DFT results

## Zr$_2$MgI$_4$Cl$_2$ [No. 164], temperature: 300
Boltzmann equation in PET-MAD, on a structure that the potential relaxed and DFT didn't results
coherence (tunnelling) conductivity normalised to total κ$_L$ at 300 K (BTE, MLIP force constants): 1 %
MLIP-BTE ratio of four-phonon to total scattering for heat-conducting modes at T = 300 K: 5 %
MFP below which phonons contribute 50% of κ$_{lat}$ at 300 K (ML potential, BTE): 50.6 nm

## LuSmS$_2$F$_2$ [No. 166], temperature: 300
Boltzmann equation in PET-OMat, on a structure that the potential relaxed and DFT didn't results
coherence (tunnelling) conductivity normalised to total κ$_L$ at 300 K (BTE, MLIP force constants): 4 %
MLIP-BTE ratio of four-phonon to total scattering for heat-conducting modes at T = 300 K: 8 %
MFP below which phonons contribute 50% of κ$_{lat}$ at 300 K (ML potential, BTE): 43.7 nm

## Si3P2 [C2/m], temperature: 300
Boltzmann equation in PET-MAD, on a structure that the potential relaxed and DFT didn't results
coherence (tunnelling) conductivity normalised to total κ$_L$ at 300 K (BTE, MLIP force constants): 0.0 %
MLIP-BTE ratio of four-phonon to total scattering for heat-conducting modes at T = 300 K: 6 %
MFP below which phonons contribute 50% of κ$_{lat}$ at 300 K (ML potential, BTE): 192.0 nm

## BiGaO4 [I41md], temperature: 300
Boltzmann equation in PET-MAD, on a structure that the potential relaxed and DFT didn't results
coherence (tunnelling) conductivity normalised to total κ$_L$ at 300 K (BTE, MLIP force constants): 4 %
MLIP-BTE ratio of four-phonon to total scattering for heat-conducting modes at T = 300 K: 5 %
MFP below which phonons contribute 50% of κ$_{lat}$ at 300 K (ML potential, BTE): 33.5 nm

## TiAl$_2$MgO$_6$ [No. 146], temperature: 300
Boltzmann equation in PET-MAD, on a structure that the potential relaxed and DFT didn't results
coherence (tunnelling) conductivity normalised to total κ$_L$ at 300 K (BTE, MLIP force constants): 4 %
MLIP-BTE ratio of four-phonon to total scattering for heat-conducting modes at T = 300 K: 3 %
MFP below which phonons contribute 50% of κ$_{lat}$ at 300 K (ML potential, BTE): 33.9 nm

## ZnY$_2$P$_2$S [No. 160], temperature: 300
Boltzmann equation in PET-MAD, on a structure that the potential relaxed and DFT didn't results
coherence (tunnelling) conductivity normalised to total κ$_L$ at 300 K (BTE, MLIP force constants): 2 %
MLIP-BTE ratio of four-phonon to total scattering for heat-conducting modes at T = 300 K: 5 %
MFP below which phonons contribute 50% of κ$_{lat}$ at 300 K (ML potential, BTE): 73.6 nm

## Sn$_2$HgSrO$_6$ [No. 26], temperature: 300
Boltzmann equation in PET-MAD, on a structure that the potential relaxed and DFT didn't results
coherence (tunnelling) conductivity normalised to total κ$_L$ at 300 K (BTE, MLIP force constants): 20 %
MLIP-BTE ratio of four-phonon to total scattering for heat-conducting modes at T = 300 K: 9 %
MFP below which phonons contribute 50% of κ$_{lat}$ at 300 K (ML potential, BTE): 7.7 nm

## PbAs$_2$O$_6$ [No. 162], temperature: 300
Boltzmann equation in PET-MAD, on a structure that the potential relaxed and DFT didn't results
coherence (tunnelling) conductivity normalised to total κ$_L$ at 300 K (BTE, MLIP force constants): 4 %
MLIP-BTE ratio of four-phonon to total scattering for heat-conducting modes at T = 300 K: 5 %
MFP below which phonons contribute 50% of κ$_{lat}$ at 300 K (ML potential, BTE): 14.5 nm

## SnCu$_4$P$_{10}$ [No. 160], temperature: 300
Boltzmann equation in PET-MAD, on a structure that the potential relaxed and DFT didn't results
coherence (tunnelling) conductivity normalised to total κ$_L$ at 300 K (BTE, MLIP force constants): 6 %
MLIP-BTE ratio of four-phonon to total scattering for heat-conducting modes at T = 300 K: 18 %
MFP below which phonons contribute 50% of κ$_{lat}$ at 300 K (ML potential, BTE): 9.6 nm

## TaCsTeO$_6$ [No. 74], temperature: 300
Boltzmann equation in PET-MAD, on a structure that the potential relaxed and DFT didn't results
coherence (tunnelling) conductivity normalised to total κ$_L$ at 300 K (BTE, MLIP force constants): 8 %
MLIP-BTE ratio of four-phonon to total scattering for heat-conducting modes at T = 300 K: 11 %
MFP below which phonons contribute 50% of κ$_{lat}$ at 300 K (ML potential, BTE): 15.8 nm

## delafossite RhCuO$_2$ [No. 166], temperature: 300, grain: 20
Boltzmann equation in PET-MAD, on a structure that the potential relaxed and DFT didn't results
coherence (tunnelling) conductivity normalised to total κ$_L$ at 300 K (BTE, MLIP force constants): 0.0 %
MLIP-BTE ratio of four-phonon to total scattering for heat-conducting modes at T = 300 K: 26 %
MFP below which phonons contribute 50% of κ$_{lat}$ at 300 K (ML potential, BTE): 64.6 nm
orientationally averaged lattice thermal conductivity κ$_{lat}$ with grain-boundary scattering (d = 20 nm, T = 300 K, ML potential, BTE): 12.62 W/(m K)

## NbS$_2$Cl$_2$ [No. 12], temperature: 300
Boltzmann equation in PET-MAD, on a structure that the potential relaxed and DFT didn't results
coherence (tunnelling) conductivity normalised to total κ$_L$ at 300 K (BTE, MLIP force constants): 2 %
MLIP-BTE ratio of four-phonon to total scattering for heat-conducting modes at T = 300 K: 8 %
MFP below which phonons contribute 50% of κ$_{lat}$ at 300 K (ML potential, BTE): 43.6 nm

## CaLiNaCl$_4$ [No. 74], temperature: 300
Boltzmann equation in PET-MAD, on a structure that the potential relaxed and DFT didn't results
coherence (tunnelling) conductivity normalised to total κ$_L$ at 300 K (BTE, MLIP force constants): 10 %
MLIP-BTE ratio of four-phonon to total scattering for heat-conducting modes at T = 300 K: 13 %
MFP below which phonons contribute 50% of κ$_{lat}$ at 300 K (ML potential, BTE): 21.9 nm

## AlZnRbP$_2$ [No. 186], temperature: 300
Boltzmann equation in PET-MAD, on a structure that the potential relaxed and DFT didn't results
coherence (tunnelling) conductivity normalised to total κ$_L$ at 300 K (BTE, MLIP force constants): 1 %
MLIP-BTE ratio of four-phonon to total scattering for heat-conducting modes at T = 300 K: 9 %
MFP below which phonons contribute 50% of κ$_{lat}$ at 300 K (ML potential, BTE): 19.4 nm

## NaYO2 [R-3m], temperature: 300, grain: 20
Boltzmann equation in PET-MAD, on a structure that the potential relaxed and DFT didn't results
coherence (tunnelling) conductivity normalised to total κ$_L$ at 300 K (BTE, MLIP force constants): 3 %
MLIP-BTE ratio of four-phonon to total scattering for heat-conducting modes at T = 300 K: 14 %
MFP below which phonons contribute 50% of κ$_{lat}$ at 300 K (ML potential, BTE): 12.9 nm
orientationally averaged lattice thermal conductivity κ$_{lat}$ with grain-boundary scattering (d = 20 nm, T = 300 K, ML potential, BTE): 3.91 W/(m K)

## CuNaO$_2$ [No. 63], temperature: 300
Boltzmann equation in PET-OMAD, on a structure that the potential relaxed and DFT didn't results
coherence (tunnelling) conductivity normalised to total κ$_L$ at 300 K (BTE, MLIP force constants): 7 %
MLIP-BTE ratio of four-phonon to total scattering for heat-conducting modes at T = 300 K: 19 %
MFP below which phonons contribute 50% of κ$_{lat}$ at 300 K (ML potential, BTE): 6.7 nm

## Sn$_4$AuK$_3$ [No. 59], temperature: 300
Boltzmann equation in PET-MAD, on a structure that the potential relaxed and DFT didn't results
coherence (tunnelling) conductivity normalised to total κ$_L$ at 300 K (BTE, MLIP force constants): 10 %
MLIP-BTE ratio of four-phonon to total scattering for heat-conducting modes at T = 300 K: 11 %
MFP below which phonons contribute 50% of κ$_{lat}$ at 300 K (ML potential, BTE): 16.4 nm

## HgY$_2$S$_4$ [No. 227], temperature: 300
Boltzmann equation in PET-MAD, on a structure that the potential relaxed and DFT didn't results
coherence (tunnelling) conductivity normalised to total κ$_L$ at 300 K (BTE, MLIP force constants): 17 %
MLIP-BTE ratio of four-phonon to total scattering for heat-conducting modes at T = 300 K: 8 %
MFP below which phonons contribute 50% of κ$_{lat}$ at 300 K (ML potential, BTE): 5.1 nm

## Mg$_2$NF [No. 141], temperature: 300
Boltzmann equation in PET-MAD, on a structure that the potential relaxed and DFT didn't results
coherence (tunnelling) conductivity normalised to total κ$_L$ at 300 K (BTE, MLIP force constants): 3 %
MLIP-BTE ratio of four-phonon to total scattering for heat-conducting modes at T = 300 K: 11 %
MFP below which phonons contribute 50% of κ$_{lat}$ at 300 K (ML potential, BTE): 70.3 nm

## BiSr$_2$PO$_6$ [No. 36], temperature: 300
Boltzmann equation in PET-MAD, on a structure that the potential relaxed and DFT didn't results
coherence (tunnelling) conductivity normalised to total κ$_L$ at 300 K (BTE, MLIP force constants): 18 %
MLIP-BTE ratio of four-phonon to total scattering for heat-conducting modes at T = 300 K: 17 %
MFP below which phonons contribute 50% of κ$_{lat}$ at 300 K (ML potential, BTE): 5.8 nm

## orthorhombic FeTe$_2$, temperature: 300, grain: 50
Boltzmann equation in PET-MAD, on a structure that the potential relaxed and DFT didn't results
coherence (tunnelling) conductivity normalised to total κ$_L$ at 300 K (BTE, MLIP force constants): 0.0 %
MLIP-BTE ratio of four-phonon to total scattering for heat-conducting modes at T = 300 K: 3 %
MFP below which phonons contribute 50% of κ$_{lat}$ at 300 K (ML potential, BTE): 77.9 nm
orientationally averaged lattice thermal conductivity κ$_{lat}$ with grain-boundary scattering (d = 50 nm, T = 300 K, ML potential, BTE): 7.2 W/(m K)

## AgLaO$_3$ [No. 62], temperature: 300
Boltzmann equation in PET-MAD, on a structure that the potential relaxed and DFT didn't results
coherence (tunnelling) conductivity normalised to total κ$_L$ at 300 K (BTE, MLIP force constants): 6 %
MLIP-BTE ratio of four-phonon to total scattering for heat-conducting modes at T = 300 K: 4 %
MFP below which phonons contribute 50% of κ$_{lat}$ at 300 K (ML potential, BTE): 22.8 nm

## ZnAg$_2$SiO$_4$ [No. 13], temperature: 300
Boltzmann equation in PET-MAD, on a structure that the potential relaxed and DFT didn't results
coherence (tunnelling) conductivity normalised to total κ$_L$ at 300 K (BTE, MLIP force constants): 5 %
MLIP-BTE ratio of four-phonon to total scattering for heat-conducting modes at T = 300 K: 17 %
MFP below which phonons contribute 50% of κ$_{lat}$ at 300 K (ML potential, BTE): 16.9 nm

## La2HgS2Br4 [P-1], temperature: 300
Boltzmann equation in PET-MAD, on a structure that the potential relaxed and DFT didn't results
coherence (tunnelling) conductivity normalised to total κ$_L$ at 300 K (BTE, MLIP force constants): 17 %
MLIP-BTE ratio of four-phonon to total scattering for heat-conducting modes at T = 300 K: 9 %
MFP below which phonons contribute 50% of κ$_{lat}$ at 300 K (ML potential, BTE): 8.8 nm

## CdNa$_2$GeO$_4$ [No. 31], temperature: 300
Boltzmann equation in PET-MAD, on a structure that the potential relaxed and DFT didn't results
coherence (tunnelling) conductivity normalised to total κ$_L$ at 300 K (BTE, MLIP force constants): 5 %
MLIP-BTE ratio of four-phonon to total scattering for heat-conducting modes at T = 300 K: 10 %
MFP below which phonons contribute 50% of κ$_{lat}$ at 300 K (ML potential, BTE): 37.5 nm

## Ca2CdBr6 [P312], temperature: 300
Boltzmann equation in PET-MAD, on a structure that the potential relaxed and DFT didn't results
coherence (tunnelling) conductivity normalised to total κ$_L$ at 300 K (BTE, MLIP force constants): 21 %
MLIP-BTE ratio of four-phonon to total scattering for heat-conducting modes at T = 300 K: 17 %
MFP below which phonons contribute 50% of κ$_{lat}$ at 300 K (ML potential, BTE): 11.7 nm

## ZnCsSb [No. 194], temperature: 300
Boltzmann equation in PET-MAD, on a structure that the potential relaxed and DFT didn't results
coherence (tunnelling) conductivity normalised to total κ$_L$ at 300 K (BTE, MLIP force constants): 2 %
MLIP-BTE ratio of four-phonon to total scattering for heat-conducting modes at T = 300 K: 24 %
MFP below which phonons contribute 50% of κ$_{lat}$ at 300 K (ML potential, BTE): 17.3 nm

## WIn$_6$O$_{12}$ [No. 148], temperature: 300
Boltzmann equation in PET-MAD, on a structure that the potential relaxed and DFT didn't results
coherence (tunnelling) conductivity normalised to total κ$_L$ at 300 K (BTE, MLIP force constants): 23 %
MLIP-BTE ratio of four-phonon to total scattering for heat-conducting modes at T = 300 K: 6 %
MFP below which phonons contribute 50% of κ$_{lat}$ at 300 K (ML potential, BTE): 16.9 nm

## In$_3$Bi$_3$Na$_2$O$_{12}$ [No. 146], temperature: 300
Boltzmann equation in PET-MAD, on a structure that the potential relaxed and DFT didn't results
coherence (tunnelling) conductivity normalised to total κ$_L$ at 300 K (BTE, MLIP force constants): 19 %
MLIP-BTE ratio of four-phonon to total scattering for heat-conducting modes at T = 300 K: 10 %
MFP below which phonons contribute 50% of κ$_{lat}$ at 300 K (ML potential, BTE): 41.7 nm

## RbP [P212121], temperature: 300
Boltzmann equation in PET-MAD, on a structure that the potential relaxed and DFT didn't results
coherence (tunnelling) conductivity normalised to total κ$_L$ at 300 K (BTE, MLIP force constants): 26 %
MLIP-BTE ratio of four-phonon to total scattering for heat-conducting modes at T = 300 K: 15 %
MFP below which phonons contribute 50% of κ$_{lat}$ at 300 K (ML potential, BTE): 2.7 nm

## SnO2 [C2/m], temperature: 300
Boltzmann equation in PET-MAD, on a structure that the potential relaxed and DFT didn't results
coherence (tunnelling) conductivity normalised to total κ$_L$ at 300 K (BTE, MLIP force constants): 1 %
MLIP-BTE ratio of four-phonon to total scattering for heat-conducting modes at T = 300 K: 4 %
MFP below which phonons contribute 50% of κ$_{lat}$ at 300 K (ML potential, BTE): 91.0 nm

## Mg2TiSnO6 [R3], temperature: 300
Boltzmann equation in PET-MAD, on a structure that the potential relaxed and DFT didn't results
coherence (tunnelling) conductivity normalised to total κ$_L$ at 300 K (BTE, MLIP force constants): 4 %
MLIP-BTE ratio of four-phonon to total scattering for heat-conducting modes at T = 300 K: 3 %
MFP below which phonons contribute 50% of κ$_{lat}$ at 300 K (ML potential, BTE): 54.6 nm